| formula | space group | case | method | result |
|---|---|---|---|---|
| La2LuScO6 | P-6m2 | - | DFT (PBEsol) | theoretical Eg (direct) 1.597 eV |
| ordered SrZn2Ge0.5Si1.5 | P-4m2 | biaxially strained by -1% in the (001) plane | r2SCAN meta-GGA | cell volume per atom 19.1 A^3/atom |
| C4H9Cl2F3O3PSSb | P21/c | - | rVV10 | orientationally averaged effective hole mass (harmonic average) 3.509 m₀ |
| AgInSn | C2/m | -2% [001] uniaxial strain | DFT (PBEsol) | DOS near EF (about ±0.2 eV) 0.451 states/eV per atom |